{"compound": "(11-20) AgCu6 surface", "space_group": "R-3", "system": "10.2 Å film", "method": "DFT-r2SCAN", "γ_surf [J m⁻²]": 1.61}
{"compound": "(10-10) LaRh2 surface", "space_group": "P63/mmc", "system": "4.6 Å film", "method": "DFT-r2SCAN", "γ_surf [J m⁻²]": 1.46}
{"compound": "(110) Ti2MoAu surface", "space_group": "Fm-3m", "system": "8.9 Å film", "method": "HISS", "remark": "doubtful: it includes the strain energy of another functional's geometry", "γ_surf [J m⁻²]": 2.25}
{"compound": "(010) Hf2IrPd surface", "space_group": "Cmcm", "system": "9.6 Å film", "method": "DFT (LDA)", "remark": "doubtful: it includes the strain energy of another functional's geometry", "γ_surf [J m⁻²]": 2.12}
{"compound": "Fe2Al", "space_group": "I4/mmm", "system": "(110) surface, 10.1 Å film", "method": "DFT-r2SCAN", "γ_surf [J m⁻²]": 2.04}
{"compound": "(100) Ag2SnS2Te surface", "space_group": "Cmc21", "system": "12.3 Å film", "method": "DFT-HSE06", "γ_surf [J m⁻²]": 0.13}
{"compound": "(10-10) IrAl2 surface", "space_group": "P-62m", "system": "6.1 Å film", "method": "DFT-HSE06", "remark": "doubtful: it includes the strain energy of another functional's geometry", "γ_surf [J m⁻²]": 2.00}
{"compound": "CuAl2Se4", "space_group": "I-42m", "system": "(101) surface, 4.8 Å film", "method": "PET-OMat-S (machine-learned potential)", "γ_surf [J m⁻²]": 0.39}